Computed values

At the r2SCAN level, an H atom (no metal; nearest O at 1.99 and 2.55 Å; H at 0.774 Å) at an O vacancy holding two H (charge +1; as H2; the missing O was bonded to 2 In and 1 Ga; nearest metals In at 2.1 Å, Ga at 2.3 Å, In at 3.0 Å, Ga at 3.7 Å and Ga at 3.8 Å) in glassy InGaZnO4 (remark: a learned potential made the glass; it may ionize in a larger cell; this form is never the stable one in HSE06) shows a net s spin on the atom (in its PAW sphere) of 0.023 electrons.